The band of the antisymmetric Si-O stretch of O bonded to C and Si (mixed with the skeletal bend at Si bonded to C and three O; 2 modes per cell) at the reacting site after the step O-H* + Si(nPr)(OMe)3 → O-Si(nPr)(OMe)2* + MeOH on Q³ α-cristobalite SiO$_2$(101) surface (4.9 SiOH nm⁻²) (simulation cell of 1.6 nm²) was studied in r2SCAN+rVV10 (remark: such values missed their lab check in r2SCAN+rVV10; the product may have lower forms), where its lowest harmonic normal-mode frequency within the band equals 799 cm^-1 and its upper end of the band's harmonic frequency range equals 824 cm^-1.